Computed values

The reaction O-H* + Ru(dmpd)2 → O-Ru(dmpd)* + Hdmpd (Ru(dmpd)2 = bis(2,4-dimethylpentadienyl)ruthenium) at a full inhibitor layer of acetic acid (bound by AcOH + OH* → C2H3O2* + H2O; 0.7 per nm²) on SiOCH model surface of methylated a-SiO<sub>2</sub> (2.8 Si-CH<sub>3</sub>/nm², 1.4 OH/nm²) (1.45 nm² cell) was studied in optB88-vdW//r2SCAN+rVV10 (remark: not checked against measurements; a higher saddle may lie on the way; from a constrained structure, not a true saddle; one patch of a glass that a learned potential made; the slab may have a lower form; the true top may be higher), where its apparent activation energy relative to the separated reactants equals 1.73 eV, its activation energy E<sub>a</sub> referenced to the adsorbed state equals 2.57 eV and its E<sub>TS</sub>(inhibited) − E<sub>TS</sub>(uninhibited), each at its best site equals 1.56 eV.